Relaxed structures from a DFT study of CH3N(CH3)CHCH2 adsorbed on Al-terminated Ni2Al3(10-11)

They can include metastable forms and reference structures, such as a clean host or a free molecule. Learned potentials proposed many of the starting structures, and made any amorphous part.

A slab (Al60C4H9NNi30), relaxed in rev-vdW-DF2 with the first 50 atoms held:
104
Lattice="11.7163 0 0 -5.5533 10.3166 0 0 0 25" pbc="T T F"
Al 5.361 1.13 6
Al 1.908 3.193 6
Al -1.546 5.256 6
Al 6.716 7.32 6
Al 3.262 9.383 6
Al 2.685 0.572 6.107
Al 8.154 1.882 6.054
Al -0.769 2.635 6.107
Al 4.7 3.946 6.054
Al 7.493 4.698 6.107
Al 1.246 6.009 6.054
Al 4.039 6.762 6.107
Al -2.208 8.072 6.054
Al 0.585 8.825 6.107
Al 6.055 10.136 6.054
Ni 9.837 0.777 7.418
Ni 6.383 2.841 7.418
Ni 2.929 4.904 7.418
Ni -0.524 6.967 7.418
Ni -3.978 9.031 7.418
Ni 7.162 0.221 7.528
Ni 3.708 2.284 7.528
Ni 0.254 4.348 7.528
Ni -3.2 6.411 7.528
Ni 5.063 8.474 7.528
Al 2.598 0.427 8.839
Al -0.856 2.49 8.839
Al 7.407 4.553 8.839
Al 3.953 6.617 8.839
Al 0.499 8.68 8.839
Al 5.391 1.179 8.892
Al 8.184 1.932 8.946
Al 1.937 3.243 8.892
Al 4.73 3.995 8.946
Al -1.517 5.306 8.892
Al 1.276 6.059 8.946
Al 6.746 7.369 8.892
Al -2.178 8.122 8.946
Al 3.292 9.433 8.892
Al 6.085 10.185 8.946
Ni 7.074 0.074 10.257
Ni 3.62 2.138 10.257
Ni 0.166 4.201 10.257
Ni -3.287 6.264 10.257
Ni 4.975 8.328 10.257
Ni 0.945 1.582 10.366
Ni 9.207 3.645 10.366
Ni 5.753 5.708 10.366
Ni 2.299 7.771 10.366
Ni -1.155 9.835 10.366
Al 8.085 1.813 11.642
Al 4.64 3.889 11.641
Al -2.227 7.997 11.634
Al 6.024 10.045 11.65
Al 2.623 0.434 11.712
Al -0.829 2.536 11.718
Al 7.4 4.579 11.715
Al -1.501 5.359 11.745
Al 1.186 5.904 11.69
Al 3.332 9.507 11.677
Al 5.395 1.231 11.78
Al 1.974 3.28 11.751
Al 3.995 6.675 11.782
Al 6.799 7.404 11.764
Al 0.522 8.727 11.755
Ni 2.193 7.589 13.147
Ni 9.899 0.875 13.207
Ni 0.84 1.4 13.198
Ni 9.089 3.459 13.184
Ni 2.945 4.994 13.244
Ni 6.433 2.927 13.273
Ni 5.603 5.519 13.286
Ni -0.457 7.029 13.256
Ni -3.919 9.126 13.265
Ni -1.245 9.606 13.296
Al -2.436 7.674 14.343
Al 3.292 9.359 14.286
Al 2.771 0.714 14.435
Al 8.025 1.615 14.425
Al 1.805 3.248 14.429
Al 4.465 3.584 14.371
Al 7.57 4.834 14.438
Al -1.469 5.179 14.414
Al 5.902 9.909 14.446
Al 5.443 1.04 14.477
Al -0.77 2.642 14.501
Al 6.594 7.361 14.45
Al 0.653 8.725 14.641
Al 1.151 5.872 14.675
Al 3.935 6.713 14.717
C 1.599 6.653 16.535
C 3.138 6.616 16.593
N 0.941 8.049 16.615
H -0.95 7.094 16.724
H 3.4 5.605 16.959
H 2.677 9.223 17.009
H -0.95 8.825 17.209
H 3.588 7.313 17.32
C -0.39 7.878 17.251
H 1.173 6.091 17.387
C 1.697 9.01 17.455
H 1.135 9.954 17.511
H -0.264 7.571 18.304
H 1.839 8.597 18.468

A slab (Al60C4H9NNi30), relaxed in rev-vdW-DF2 with the first 50 atoms held:
104
Lattice="11.7163 0 0 -5.5533 10.3166 0 0 0 25" pbc="T T F"
Al 5.361 1.13 6
Al 1.908 3.193 6
Al -1.546 5.256 6
Al 6.716 7.32 6
Al 3.262 9.383 6
Al 2.685 0.572 6.107
Al 8.154 1.882 6.054
Al -0.769 2.635 6.107
Al 4.7 3.946 6.054
Al 7.493 4.698 6.107
Al 1.246 6.009 6.054
Al 4.039 6.762 6.107
Al -2.208 8.072 6.054
Al 0.585 8.825 6.107
Al 6.055 10.136 6.054
Ni 9.837 0.777 7.418
Ni 6.383 2.841 7.418
Ni 2.929 4.904 7.418
Ni -0.524 6.967 7.418
Ni -3.978 9.031 7.418
Ni 7.162 0.221 7.528
Ni 3.708 2.284 7.528
Ni 0.254 4.348 7.528
Ni -3.2 6.411 7.528
Ni 5.063 8.474 7.528
Al 2.598 0.427 8.839
Al -0.856 2.49 8.839
Al 7.407 4.553 8.839
Al 3.953 6.617 8.839
Al 0.499 8.68 8.839
Al 5.391 1.179 8.892
Al 8.184 1.932 8.946
Al 1.937 3.243 8.892
Al 4.73 3.995 8.946
Al -1.517 5.306 8.892
Al 1.276 6.059 8.946
Al 6.746 7.369 8.892
Al -2.178 8.122 8.946
Al 3.292 9.433 8.892
Al 6.085 10.185 8.946
Ni 7.074 0.074 10.257
Ni 3.62 2.138 10.257
Ni 0.166 4.201 10.257
Ni -3.287 6.264 10.257
Ni 4.975 8.328 10.257
Ni 0.945 1.582 10.366
Ni 9.207 3.645 10.366
Ni 5.753 5.708 10.366
Ni 2.299 7.771 10.366
Ni -1.155 9.835 10.366
Al 8.101 1.811 11.634
Al 4.648 3.871 11.642
Al 1.203 5.914 11.628
Al -2.271 7.992 11.639
Al 2.596 0.429 11.699
Al -0.835 2.514 11.717
Al 7.42 4.587 11.721
Al 0.525 8.702 11.707
Al 3.318 9.518 11.683
Al 6.014 10.038 11.675
Al 5.41 1.22 11.765
Al 1.959 3.271 11.777
Al -1.493 5.348 11.761
Al 3.983 6.672 11.766
Al 6.768 7.401 11.824
Ni 0.826 1.381 13.238
Ni 6.438 2.898 13.248
Ni 9.093 3.474 13.181
Ni 5.635 5.544 13.224
Ni -0.481 7.046 13.236
Ni 2.174 7.551 13.185
Ni -1.229 9.659 13.153
Ni 9.916 0.873 13.252
Ni 2.974 4.972 13.261
Ni -3.95 9.119 13.292
Al 3.286 9.337 14.29
Al 2.761 0.633 14.42
Al 8.018 1.594 14.401
Al 4.549 3.657 14.406
Al 1.052 5.717 14.399
Al -2.324 7.867 14.4
Al 5.39 1.079 14.474
Al -0.746 2.717 14.481
Al 1.896 3.169 14.476
Al 7.488 4.701 14.481
Al -1.618 5.271 14.463
Al 0.642 8.861 14.467
Al 3.99 6.738 14.624
Al 6.795 7.261 14.623
Al 5.897 9.875 14.579
C 4.643 7.018 16.526
C 5.991 7.758 16.483
N 5.945 9.298 16.588
H -3.657 9.318 16.694
H 4.872 5.999 16.894
H 3.86 9.566 16.948
H 1.103 0.518 17.233
H 3.906 7.43 17.237
C -4.514 9.736 17.24
H 6.631 7.437 17.326
C 4.825 9.818 17.409
H 10.457 0.597 17.464
H -4.481 9.369 18.281
H 4.863 9.391 18.426

A slab (Al60C4H9NNi30), relaxed in rev-vdW-DF2 with the first 50 atoms held:
104
Lattice="11.7163 0 0 -5.5533 10.3166 0 0 0 25" pbc="T T F"
Al 5.361 1.13 6
Al 1.908 3.193 6
Al -1.546 5.256 6
Al 6.716 7.32 6
Al 3.262 9.383 6
Al 2.685 0.572 6.107
Al 8.154 1.882 6.054
Al -0.769 2.635 6.107
Al 4.7 3.946 6.054
Al 7.493 4.698 6.107
Al 1.246 6.009 6.054
Al 4.039 6.762 6.107
Al -2.208 8.072 6.054
Al 0.585 8.825 6.107
Al 6.055 10.136 6.054
Ni 9.837 0.777 7.418
Ni 6.383 2.841 7.418
Ni 2.929 4.904 7.418
Ni -0.524 6.967 7.418
Ni -3.978 9.031 7.418
Ni 7.162 0.221 7.528
Ni 3.708 2.284 7.528
Ni 0.254 4.348 7.528
Ni -3.2 6.411 7.528
Ni 5.063 8.474 7.528
Al 2.598 0.427 8.839
Al -0.856 2.49 8.839
Al 7.407 4.553 8.839
Al 3.953 6.617 8.839
Al 0.499 8.68 8.839
Al 5.391 1.179 8.892
Al 8.184 1.932 8.946
Al 1.937 3.243 8.892
Al 4.73 3.995 8.946
Al -1.517 5.306 8.892
Al 1.276 6.059 8.946
Al 6.746 7.369 8.892
Al -2.178 8.122 8.946
Al 3.292 9.433 8.892
Al 6.085 10.185 8.946
Ni 7.074 0.074 10.257
Ni 3.62 2.138 10.257
Ni 0.166 4.201 10.257
Ni -3.287 6.264 10.257
Ni 4.975 8.328 10.257
Ni 0.945 1.582 10.366
Ni 9.207 3.645 10.366
Ni 5.753 5.708 10.366
Ni 2.299 7.771 10.366
Ni -1.155 9.835 10.366
Al 4.656 3.861 11.626
Al 1.181 5.929 11.639
Al -2.25 7.984 11.643
Al 6.005 10.062 11.631
Al 2.603 0.442 11.704
Al 8.095 1.778 11.689
Al 7.396 4.54 11.664
Al 3.958 6.638 11.689
Al 0.515 8.718 11.748
Al 3.334 9.474 11.729
Al 5.406 1.226 11.766
Al -0.818 2.528 11.755
Al 1.978 3.279 11.763
Al -1.51 5.336 11.828
Al 6.77 7.407 11.78
Ni 9.842 0.87 13.248
Ni 0.832 1.376 13.224
Ni 9.133 3.484 13.153
Ni 3.009 4.997 13.226
Ni 5.616 5.529 13.174
Ni 2.177 7.592 13.183
Ni -1.264 9.657 13.195
Ni 6.457 2.903 13.287
Ni -0.498 7.018 13.299
Ni -3.934 9.127 13.262
Al 7.538 4.809 14.325
Al 2.787 0.709 14.437
Al 4.497 3.577 14.362
Al 1.109 5.73 14.393
Al 4.082 6.902 14.425
Al -2.39 7.799 14.407
Al 3.086 9.474 14.372
Al 5.818 9.814 14.361
Al 5.525 1.026 14.452
Al 1.826 3.22 14.452
Al 6.707 7.299 14.492
Al -0.776 2.533 14.635
Al 0.537 8.759 14.558
Al 8.155 1.879 14.675
Al -1.571 5.216 14.668
C -1.524 2.917 16.528
N 8.79 2.272 16.628
C -1.485 4.455 16.576
H 9.724 0.382 16.87
H 7.601 4.029 16.883
H -0.49 4.723 16.968
H -2.21 4.91 17.273
H 8.003 0.431 17.354
C 8.951 0.988 17.36
H -0.952 2.49 17.372
H 6.859 2.509 17.45
C 7.801 3.075 17.391
H 9.262 1.192 18.399
H 8.172 3.284 18.408
